DFT results

## the aqueous cleavage of the Ge-Ge bond of Ge(OH)3-GeH3 (a cluster model of germanium) by OH⁻, 3 further explicit waters, etchant at 1 mol/L, associative path
LC-ωPBE-D3(BJ)/SMD//B3LYP-D4 results
remark: this method missed its lab check; ωB97M-V's barriers for Ge and SiGe are far above those from measured etch rates
largest free energy barrier at 25 °C measured from the reactants or any preceding minimum: 88.3 kJ mol⁻¹
log10(k_Eyring/s⁻¹) per bond at 25 °C with 1 mol/L etchant: -2.7

## Ge-H bond cleavage in Ge(SiH₃)₂F-H (SiGe cluster model) by aqueous HF, 3 further explicit waters, etchant at 1 mol/L, an alternative to the lowest path found, direct path with no adduct
LC-ωPBE-D3(BJ)/SMD//B3LYP-D4 results
remark: this method missed its lab check; ωB97M-V's barriers for Ge and SiGe are far above those from measured etch rates
largest free energy barrier at 25 °C measured from the reactants or any preceding minimum: 127.8 kJ mol⁻¹

## Hf–O bond cleavage by H₃PO₄ in the hafnium silicate cluster model Hf(OH)₃-OSi(OH)₃ in aqueous solution, 3 further explicit waters, etchant at 1 mol/L, an alternative to the lowest path found, a path on which the metal first binds the new group
PBE0-D3(BJ)/SMD//B3LYP-D4 results
remark: this method missed its lab check; the metal has fewer neighbors than in many solids, so may react far more easily than its film; the metal may hold too few waters; ωB97M-V's barriers on metals are below measured ones; forms with a further bridge, which can be much lower, were left out
largest free energy barrier at 25 °C measured from the reactants or any preceding minimum: 58.7 kJ mol⁻¹

## aqueous cleavage of the Zn-O bond of Zn(OH)(H2O)2-OZn(OH)(H2O)2 (a cluster model of an oxide of In, Ga, Zn or Sn, such as IGZO or ITO) by water (helped by NH3), 3 further explicit waters, etchant at 1 mol/L, hydrolysis
r2SCAN-D4/SMD//B3LYP-D4 results
remark: this method missed its lab check; the metal has fewer neighbors than in many solids, so may react far more easily than its film; the metal may hold too few waters; ωB97M-V's barriers on metals are below measured ones; forms with a further bridge, which can be much lower, were left out
effective activation Gibbs energy at 25 °C (maximum rise above the lowest preceding minimum, reactants and off-path minima included): 62.7 kJ mol⁻¹
log10(k_Eyring/s⁻¹) per bond at 25 °C with 1 mol/L etchant: 1.8

## wet-etch reaction in which aqueous HF₂⁻ breaks the Si-Si bond of silicon modeled as a Si(OH)₃-SiH₂OH cluster, 3 further explicit waters, etchant at 1 mol/L, associative path
ωB97M-V/SMD//B3LYP-D4 results
remark: this method missed its lab check
largest free energy barrier at 25 °C measured from the reactants or any preceding minimum: 60.9 kJ mol⁻¹
log10(k_Eyring/s⁻¹) per bond at 25 °C with 1 mol/L etchant: 2.1
base-10 logarithm of the second-order rate constant per bond in L/(mol·s) from the Eyring equation at 25 °C and infinite dilution: 2.1

## the aqueous cleavage of the Ge-H bond of GeH2(SiH3)-H (a cluster model of SiGe) by HF2⁻, 3 further explicit waters, etchant at 1 mol/L, direct path with no adduct
LC-ωPBE-D3(BJ)/SMD//B3LYP-D4 results
remark: this method missed its lab check; ωB97M-V's barriers for Ge and SiGe are far above those from measured etch rates
largest free energy barrier at 25 °C measured from the reactants or any preceding minimum: 136.1 kJ mol⁻¹
log10(k_Eyring/s⁻¹) per bond at 25 °C with 1 mol/L etchant: -11.0

## aqueous-phase acidic Si–F hydrolysis with H₃O⁺ in a SiH₂(SiH₃)–F cluster representing silicon after halogen etching, 3 further explicit waters, etchant at 1 mol/L, associative path
ωB97M-V/SMD//B3LYP-D4 results
remark: this method missed its lab check; probably too high, as the hydronium must stay beside the bond
largest free energy barrier at 25 °C measured from the reactants or any preceding minimum: 72.3 kJ mol⁻¹
log10(k_Eyring/s⁻¹) per bond at 25 °C with 1 mol/L etchant: 0.1
base-10 logarithm of the second-order rate constant per bond in L/(mol·s) from the Eyring equation at 25 °C and infinite dilution: 0.1

## Si-Sn bond breaking by OH⁻(aq) in SiGeSn modeled as a SiH₂(OH)-SnH₃ cluster, 3 further explicit waters, etchant at 1 mol/L, associative path
ωB97M-V/C-PCM//B3LYP-D4 results
remark: this method missed its lab check
largest free energy barrier at 25 °C measured from the reactants or any preceding minimum: 49.1 kJ mol⁻¹
log10(k_Eyring/s⁻¹) per bond at 25 °C with 1 mol/L etchant: 4.2

## the aqueous cleavage of the Ti-O bond of Ti(OH)2F-OTi(OH)3 (a cluster model of TiO2) by HCl, 3 further explicit waters, etchant at 1 mol/L, its parts already together, a path on which the metal first binds the new group
LC-ωPBE-D3(BJ)/SMD//B3LYP-D4 results
remark: this method missed its lab check; the metal has fewer neighbors than in many solids, so may react far more easily than its film; the metal may hold too few waters; ωB97M-V's barriers on metals are below measured ones; forms with a further bridge, which can be much lower, were left out
largest free energy barrier at 25 °C measured from the reactants or any preceding minimum: 29.0 kJ mol⁻¹
per-bond log10 TST rate (rate in s⁻¹) for 1 M preassociated etchant at T = 25 °C: 7.7

## water-induced phosphorus–oxygen bond rupture in a cluster model of P2O5–SiO2 glass, PO(OH)₂-OSi(OH)₃, in aqueous media, 3 further explicit waters, in pure water, associative path
LC-ωPBE-D3(BJ)/SMD//B3LYP-D4 results
remark: this method missed its lab check
largest free energy barrier at 25 °C measured from the reactants or any preceding minimum: 134.9 kJ mol⁻¹
log10(k_Eyring/s⁻¹) per bond at 25 °C in pure water: -10.8

## Si–O bond cleavage in Si(OH)₃-OSi(OH)₃ (SiO₂ cluster model) by HF₂⁻ and NH₄⁺ in aqueous solution, 3 further explicit waters, etchant at 1 mol/L, its parts already together, associative path
ωB97M-V/SMD//B3LYP-D4 results
remark: this method missed its lab check
largest free energy barrier at 25 °C measured from the reactants or any preceding minimum: 36.7 kJ mol⁻¹
per-bond log10 TST rate (rate in s⁻¹) for 1 M preassociated etchant at T = 25 °C: 6.4

## the aqueous cleavage of the Si-C bond of Si(OH)3-C≡CH (a cluster model of a low-k film, as made or after a plasma) by acid hydrolysis with H3O⁺, 3 further explicit waters, etchant at 1 mol/L, an alternative to the lowest path found, associative path
DLPNO-CCSD(T)/CBS//B3LYP-D4 plus ωB97M-V/SMD solvation results
remark: this method missed its lab check; probably too high, as the hydronium must stay beside the bond
largest free energy barrier at 25 °C measured from the reactants or any preceding minimum: 164.6 kJ mol⁻¹

## Mo–O bond cleavage in MoO₂(OH)-OMoO₂OH (a cluster model of MoO₃) by HF together with H₃O⁺ in aqueous solution, 3 further explicit waters, etchant at 1 mol/L, its parts already together, a path on which the metal first binds the new group
ωB97M-V/C-PCM//B3LYP-D4 results
remark: this method missed its lab check; rough, as its top isn't a saddle; B3LYP-D4 and ωB97M-V disagree, so the saddle may be misplaced; the metal has fewer neighbors than in many solids, so may react far more easily than its film; the metal may hold too few waters; ωB97M-V's barriers on metals are below measured ones; forms with a further bridge, which can be much lower, were left out
largest free energy barrier at 25 °C measured from the reactants or any preceding minimum: 56.9 kJ mol⁻¹
per-bond log10 TST rate (rate in s⁻¹) for 1 M preassociated etchant at T = 25 °C: 2.8

## aqueous cleavage of the Si-H bond of SiH(SiH3)2-H (a cluster model of silicon) by HF2⁻ with NH4⁺, 3 further explicit waters, etchant at 1 mol/L, its parts already together, associative path
r2SCAN-D4/SMD//B3LYP-D4 results
remark: this method missed its lab check
largest free energy barrier at 25 °C measured from the reactants or any preceding minimum: 75.0 kJ mol⁻¹
per-bond log10 TST rate (rate in s⁻¹) for 1 M preassociated etchant at T = 25 °C: -0.4

## Si–Si bond cleavage by water in the Si cluster model Si(SiH₃)₂F-SiH₃ in the aqueous phase, 3 further explicit waters, in pure water, an alternative to the lowest path found, associative path
r2SCAN-D4/SMD//B3LYP-D4 results
remark: this method missed its lab check
largest free energy barrier at 25 °C measured from the reactants or any preceding minimum: 101.1 kJ mol⁻¹

## the aqueous cleavage of the Si-O bond of SiF3-OSiH3 (a cluster model of SiO2) by water (helped by NH3), 3 further explicit waters, etchant at 1 mol/L, an alternative to the lowest path found, associative path
ωB97M-V/C-PCM//B3LYP-D4 results
remark: this method missed its lab check
largest free energy barrier at 25 °C measured from the reactants or any preceding minimum: 69.2 kJ mol⁻¹

## the aqueous cleavage of the Si-H bond of SiH3-H by OH⁻, 3 further explicit waters, etchant at 1 mol/L, an alternative to the lowest path found, associative path
r2SCAN-D4/SMD//B3LYP-D4 results
remark: this method missed its lab check
largest free energy barrier at 25 °C measured from the reactants or any preceding minimum: 65.1 kJ mol⁻¹

## HF attack on SiH₃–OSiH₃ (molecular model of hydridosilsesquioxane) in water with cleavage of the Si–O bond, 3 further explicit waters, etchant at 1 mol/L, associative path
ωB97M-V/C-PCM//B3LYP-D4 results
remark: this method missed its lab check
largest free energy barrier at 25 °C measured from the reactants or any preceding minimum: 62.7 kJ mol⁻¹
log10(k_Eyring/s⁻¹) per bond at 25 °C with 1 mol/L etchant: 1.8

## Si–O bond cleavage in SiF₃-OSi(OH)₃ (a cluster model of SiO₂) by H₃PO₄ together with H₃O⁺ in aqueous solution, 3 further explicit waters, etchant at 1 mol/L, its parts already together, an alternative to the lowest path found, associative path
LC-ωPBE-D3(BJ)/SMD//B3LYP-D4 results
remark: this method missed its lab check
largest free energy barrier at 25 °C measured from the reactants or any preceding minimum: 50.9 kJ mol⁻¹

## Si–O bond cleavage in Si(OSiH₃)₂(OH)-OSiH₃ (a cluster model of SiO₂) by H₃PO₄ together with H₃O⁺ in aqueous solution, 3 further explicit waters, etchant at 1 mol/L, its parts already together, an alternative to the lowest path found, associative path
LC-ωPBE-D3(BJ)/SMD//B3LYP-D4 results
remark: this method missed its lab check
largest free energy barrier at 25 °C measured from the reactants or any preceding minimum: 64.0 kJ mol⁻¹

## aqueous cleavage of the Si-O bond of Si(OSiH3)2(SiH3)-OSiH3 (a cluster model of silicon's native oxide) by water, 3 further explicit waters, in pure water, associative path
ωB97M-V/SMD//B3LYP-D4 results
remark: this method missed its lab check
largest free energy barrier at 25 °C measured from the reactants or any preceding minimum: 96.6 kJ mol⁻¹
log10(k_Eyring/s⁻¹) per bond at 25 °C in pure water: -4.1

## aqueous oxidation of the Si-Si bond of Si(SiH3)(NH2)(OH)-SiH3 (a cluster model of silicon with nitrogen) by H2O2, 3 further explicit waters, etchant at 1 mol/L, multistep oxidation
ωB97M-V/SMD//B3LYP-D4 results
remark: this method missed its lab check
largest free energy barrier at 25 °C measured from the reactants or any preceding minimum: 68.9 kJ mol⁻¹
log10(k_Eyring/s⁻¹) per bond at 25 °C with 1 mol/L etchant: 0.7
base-10 logarithm of the second-order rate constant per bond in L/(mol·s) from the Eyring equation at 25 °C and infinite dilution: 0.7

## the aqueous cleavage of the Si-N bond of Si(OH)3-NHSiH3 (a cluster model of silicon nitride) by water (helped by F⁻), 3 further explicit waters, etchant at 1 mol/L, direct path with no adduct
ωB97M-V/SMD//B3LYP-D4 results
remark: this method missed its lab check; ωB97M-V's Si-N barriers are far below those from measured etch rates
largest free energy barrier at 25 °C measured from the reactants or any preceding minimum: 75.1 kJ mol⁻¹
log10(k_Eyring/s⁻¹) per bond at 25 °C with 1 mol/L etchant: -0.4
base-10 logarithm of the second-order rate constant per bond in L/(mol·s) from the Eyring equation at 25 °C and infinite dilution: -0.4

## the aqueous cleavage of the Si-Si bond of Si(SiH3)(OH)2-SiH3 (a cluster model of silicon) by water (helped by HF), 3 further explicit waters, etchant at 1 mol/L, an alternative to the lowest path found, associative path
r2SCAN-D4/SMD//B3LYP-D4 results
remark: this method missed its lab check
largest free energy barrier at 25 °C measured from the reactants or any preceding minimum: 95.3 kJ mol⁻¹

## aqueous cleavage of the Si-O bond of SiF3-OSO2OH (a cluster model of SiO2 in sulfuric acid) by HF, 3 further explicit waters, etchant at 1 mol/L, an alternative to the lowest path found, associative path
r2SCAN-D4/SMD//B3LYP-D4 results
remark: this method missed its lab check
largest free energy barrier at 25 °C measured from the reactants or any preceding minimum: 17.4 kJ mol⁻¹

## water attack on cluster-modeled SiO₂ (Si(OH)₃-OSi(OH)₃) with Si-O bond rupture in aqueous solution, 2 further explicit waters, in pure water, associative path
ωB97M-V/SMD//B3LYP-D4 results
remark: this method missed its lab check
largest free energy barrier at 25 °C measured from the reactants or any preceding minimum: 88.5 kJ mol⁻¹
log10(k_Eyring/s⁻¹) per bond at 25 °C in pure water: -2.7

## Ga–N bond scission in aqueous Ga(OH)₂(H₂O)-NHGa(OH)₂(H₂O), a molecular model of GaN, by H2O with the aid of NH₃, 3 further explicit waters, etchant at 1 mol/L, hydrolysis
PBE0-D3(BJ)/SMD//B3LYP-D4 results
remark: this method missed its lab check; the metal has fewer neighbors than in many solids, so may react far more easily than its film; the metal may hold too few waters; ωB97M-V's barriers on metals are below measured ones; forms with a further bridge, which can be much lower, were left out
largest free energy barrier at 25 °C measured from the reactants or any preceding minimum: 67.5 kJ mol⁻¹
log10(k_Eyring/s⁻¹) per bond at 25 °C with 1 mol/L etchant: 1.0

## aqueous cleavage of the Si-O bond of Si(SiH3)3-OH (a cluster model of silicon) by HF with H3O⁺, 3 further explicit waters, etchant at 1 mol/L, its parts already together, direct path with no adduct
PBE0-D3(BJ)/SMD//B3LYP-D4 results
remark: this method missed its lab check
largest free energy barrier at 25 °C measured from the reactants or any preceding minimum: 54.2 kJ mol⁻¹
per-bond log10 TST rate (rate in s⁻¹) for 1 M preassociated etchant at T = 25 °C: 3.3

## the aqueous cleavage of the Si-C bond of Si(OH)3-CH2NH2 (a cluster model of a low-k film, as made or after a plasma) by F⁻, 3 further explicit waters, etchant at 1 mol/L, associative path
r2SCAN-D4/SMD//B3LYP-D4 results
remark: this method missed its lab check
largest free energy barrier at 25 °C measured from the reactants or any preceding minimum: 103.3 kJ mol⁻¹
log10(k_Eyring/s⁻¹) per bond at 25 °C with 1 mol/L etchant: -5.3

## Ge–Ge bond rupture on HF₂⁻ attack in aqueous medium (germanium represented by the cluster GeH₂(GeH₃)–GeH₃), 3 further explicit waters, etchant at 1 mol/L, direct path with no adduct
ωB97M-V/C-PCM//B3LYP-D4 results
remark: this method missed its lab check; a lower path may exist; ωB97M-V's barriers for Ge and SiGe are far above those from measured etch rates
largest free energy barrier at 25 °C measured from the reactants or any preceding minimum: 156.2 kJ mol⁻¹
log10(k_Eyring/s⁻¹) per bond at 25 °C with 1 mol/L etchant: -14.6

## Si-H bond cleavage in Si(GeH₃)(SiH₃)₂-H (SiGe cluster model) by aqueous HF, 3 further explicit waters, etchant at 1 mol/L, associative path
ωB97M-V/SMD//B3LYP-D4 results
remark: this method missed its lab check
largest free energy barrier at 25 °C measured from the reactants or any preceding minimum: 90.0 kJ mol⁻¹
log10(k_Eyring/s⁻¹) per bond at 25 °C with 1 mol/L etchant: -3.0
base-10 logarithm of the second-order rate constant per bond in L/(mol·s) from the Eyring equation at 25 °C and infinite dilution: -3.0

## the aqueous cleavage of the Si-O bond of SiF3-OAs(OH)2 (a cluster model of arsenic-doped oxide) by HF, 3 further explicit waters, etchant at 1 mol/L, associative path
ωB97M-V/SMD//B3LYP-D4 results
remark: this method missed its lab check
largest free energy barrier at 25 °C measured from the reactants or any preceding minimum: 43.1 kJ mol⁻¹
log10(k_Eyring/s⁻¹) per bond at 25 °C with 1 mol/L etchant: 5.2
base-10 logarithm of the second-order rate constant per bond in L/(mol·s) from the Eyring equation at 25 °C and infinite dilution: 5.2